crystal; space group; case; functional; remark; calculated VBM–CBM gap [eV]; experimental value
Cd(OH)Cl; P-3m1; -; DD-r²SCANH with spin-orbit coupling; -; 4.8; -
BaCa2MgSi2O8; P-3; -; HSE; -; 7.0; -
LiBeP; P4/nmm; -; HSE; -; 1.8; -
VRh2; Cmcm; -; r²SCAN; -; 0.0; -
Ca6OS5; C2/m; start: r²SCAN; GW (G₀W₀@r²SCAN); -; 4.5; -
CdGeTeO6; P312; -; HSE; -; 3.8; -
Na2CdSn3O8; R-3m; -; HSE; -; 3.1; -
triclinic NdBO3; -; -; HSE; 4f levels left out; 6.8; -
Ra2Ge; Fm-3m; -; HSE; -; 0.0; -
BiInTe; Pbam; -; G0W0 with spin-orbit coupling; -; 0.3; -
Cu2Al2Te3Se; C2; -; HSE; -; 2.1; -
NdCd4O(BO3)3; Cm; -; HSE; 4f levels left out; 3.6; -
Ag2CdGeS4; I-4; -; HSE; -; 2.0; Ag2CdGeS4 (orthorhombic, Pna2_1, Pna21): band gap = 2.32 eV
ZnMoO4; P2/c; -; DD-r²SCANH with spin-orbit coupling; -; 4.0; band gap = 3.22 eV (wolframite)
BiSb3S6; Pmn2_1; -; DD-r²SCANH with spin-orbit coupling; -; 1.5; -
KCa2LaF8; I4/mmm; -; r²SCAN; -; 7.4; -